First-principles data

Y₅ScIn₆ (Immm) / r2SCAN / 450 nm reflectance 60 % / 550 nm reflectance 59 % / 633 nm reflectance 59 % / 650 nm reflectance 59 %
CaYPt₄Si₄ (P4mm) / r2SCAN / 450 nm reflectance 34 % / 550 nm reflectance 50 % / 633 nm reflectance 57 % / 650 nm reflectance 59 %
Pd₂Pt₅Sb (Pbam) / r2SCAN / 450 nm reflectance 59 % / 550 nm reflectance 63 % / 633 nm reflectance 66 % / 650 nm reflectance 66 %
LaCu₂Ag (Cmcm) / r2SCAN / 450 nm reflectance 48 % / 550 nm reflectance 53 % / 633 nm reflectance 65 % / 650 nm reflectance 67 %
face-centered cubic Sn / r2SCAN / 450 nm reflectance 83 % / 550 nm reflectance 87 % / 633 nm reflectance 79 % / 650 nm reflectance 77 %
Ta₃Ge₂ (P4/mbm) / r2SCAN / 450 nm reflectance 47 % / 550 nm reflectance 54 % / 633 nm reflectance 57 % / 650 nm reflectance 57 %
ZrTiW (Imma) / r2SCAN / 450 nm reflectance 61 % / 550 nm reflectance 58 % / 633 nm reflectance 55 % / 650 nm reflectance 55 %
BaPt₄In (F4̄3m) / r2SCAN / 450 nm reflectance 57 % / 550 nm reflectance 59 % / 633 nm reflectance 55 % / 650 nm reflectance 54 %
ScAgGa₄ (Immm) / r2SCAN / 450 nm reflectance 65 % / 550 nm reflectance 66 % / 633 nm reflectance 64 % / 650 nm reflectance 65 %
La5Sn2OSe (P4/mmm) / r2SCAN+rVV10 / 450 nm reflectance 36 % / 550 nm reflectance 39 % / 633 nm reflectance 43 % / 650 nm reflectance 43 %
SrPtF₅ (C2/c) / r2SCAN / 450 nm reflectance 27 % / 550 nm reflectance 28 % / 633 nm reflectance 34 % / 650 nm reflectance 34 %
CaNiAl3 (I4mm) / r2SCAN / 450 nm reflectance 54 % / 550 nm reflectance 49 % / 633 nm reflectance 65 % / 650 nm reflectance 66 %
Pd₅AgP (P4/mmm) / r2SCAN / 450 nm reflectance 51 % / 550 nm reflectance 55 % / 633 nm reflectance 57 % / 650 nm reflectance 58 %
Sr₂Pt (C2/m) / r2SCAN+rVV10 / 450 nm reflectance 31 % / 550 nm reflectance 43 % / 633 nm reflectance 50 % / 650 nm reflectance 52 %
CuAu₂Zn (P4/mmm) / r2SCAN / 450 nm reflectance 51 % / 550 nm reflectance 75 % / 633 nm reflectance 91 % / 650 nm reflectance 92 %
Sr₂Ca₆Pd (Fm3̄m) / r2SCAN / 450 nm reflectance 59 % / 550 nm reflectance 72 % / 633 nm reflectance 73 % / 650 nm reflectance 73 %